{"formula": "ordered GaP0.75Sb0.25", "sg": "I-42m", "case": "neutral gallium antisite on the phosphorus site (Ga(P)) (site 2 of 2), 32-atom cell", "xc": "PBEsol", "calculated gap between filled and empty levels [eV]": 0.000}